With PBE, we obtain for a (100)-oriented tetragonal In2AlAs3 surface (I-4m2) (8.5 Å thick) a theoretical minimum direct band gap of 0.986 eV.
With rev-vdW-DF2, we obtain for a sheet of PbGeS3 (P21/c) (2 layers) a cleavage energy of 0.41 J/m².
Calculations on substitutional Cu on the Li site (site 1 of 2) in rhombohedral TiNb3Li4 (R-3m) (-1% (111) epitaxial strain, dopant fraction 1/16) with PBE yield an electronic DOS in a window of about ±0.4 eV centered on the Fermi energy of 0.665 states/eV per atom.
With r²SCAN+D3(BJ), we obtain for Al substituting for As in lautite (CuAsS) (Pnma) (1 in 8) (remark: doubtful: it includes the strain energy of another functional's geometry) a substitution energy of -0.50 eV.
With PBEsol, we obtain for a neutral B vacancy in MgB2TiO6 (R-3) (40-atom cell) a net spin magnetization integrated over the cell of 3 μB and a highest spin magnetic moment among all atomic sites of 0.490 μB.
Calculations on tetragonal TaNbC2 (P4/mmm) with PET-OMAD-S (machine-learned potential) yield a C44 of 100.3 GPa.
With PET-MAD-S 1.6 (machine-learned potential), we obtain for a (010)-oriented orthorhombic HfZrTiN3 surface (Imm2) (6.7 Å thick) a specific surface energy of 1.41 J/m².
With WC, we obtain for a (010)-oriented orthorhombic palladium monosilicide surface (6.9 Å thick) (remark: doubtful: it includes the strain energy of another functional's geometry) a specific surface energy of 1.50 J/m².
Calculations on a two-dimensional (2D) nanosheet of hexagonal boron nitride (P-6m2) (4L) with PBEsol (remark: doubtful) yield an electron affinity (EA) of 1.69 eV. As measured, BN (cubic, F-43m) has an electron affinity of -0.3 eV.
With GFN1-xTB (tight binding), we obtain for tetragonal Al3Ga2P5 (I-4m2) a maximum zone-centre vibrational frequency of the computational cell of 415.8 cm-1.
Calculations on tetragonal Ga4Bi3Sb (I4mm) with LDA yield an E_form of 0.07 eV per atom.
Calculations on a (100)-oriented orthorhombic Mg3NP surface (Pnma) (8.9 Å thick) with LDA (remark: doubtful: it includes the strain energy of another functional's geometry) yield a specific surface energy of 1.36 J/m².
With LDA, we obtain for trigonal Ru2Rh3Co3 (P3m1) (remark: doubtful: it includes the strain energy of another functional's geometry) an E_form of 0.11 eV per atom.
With PBE, we obtain for a (001)-oriented monoclinic Co2Cu surface (C2/m) (11.3 Å thick) a WF of 4.47 eV.
With PBE, we obtain for a (11-20)-oriented trigonal SnSi3 surface (P3m1) (hydrogen-terminated film, 6.1 Å thick) a film thickness t between the outermost non-hydrogen atom centers of 4.250 Å and a minimum interatomic distance excluding H atoms of 2.367 Å.
With PBEsol+D3(BJ), we obtain for a two-dimensional (2D) nanosheet of rhombohedral indium monotelluride (R3m) (1 ML) an electron effective mass of 0.14 mₑ.
Calculations on the (010) surface of TiGeSi (Fdd2) (8.6 Å film) with r²SCAN yield an electronic DOS in a window of about ±0.2 eV centered on the Fermi energy of 0.646 states/eV per atom.
With rev-vdW-DF2, we obtain for substitutional Hf on the Nb site in hexagonal NbMoB4 (P6/mmm) (1-in-4 replacement) an electronic DOS in a window of about ±0.4 eV centered on the Fermi energy of 0.375 states/eV per atom.
Calculations on the (100) surface of HInO2 (Pmn21) (6.7 Å film) with PBE+D4 (remark: doubtful: it includes the strain energy of another functional's geometry) yield a specific surface energy of 1.27 J/m².
With LDA, we obtain for substitutional Mn on the In site in tetragonal CuIn2S4 (I41/amd) (1-in-8 replacement) (remark: doubtful) an electronic DOS in a window of about ±0.4 eV centered on the Fermi energy of 0.431 states/eV per atom and a DOS spin polarization near EF of 7.71 %.
With r²SCAN, we obtain for substitutional As on the Si site (site 5 of 7) in monoclinic Ta2W2GeSi7 (Cm) (doped with 14.3% arsenic) a unit cell dimension a of 8.007 Å, a b-axis length of 4.644 Å, a c-axis length of 9.273 Å, a mean dopant-site bond length (CN = 10) of 2.681 Å and a volume change per atom of 1.694 %.
With PBE, we obtain for a (110) film of Mo (about 9 Å thick, with Nb for the outermost Mo) a WF of 4.53 eV.
Calculations on a sheet of CrBr3 with PBE+rVV10L+U yield an ionisation energy of 6.74 eV.
With PBE, we obtain for P substituting for Se in rock-salt YSe (Fm-3m) (6.25% P) an electronic DOS in a window of about ±0.4 eV centered on the Fermi energy of 0.507 states/eV per atom.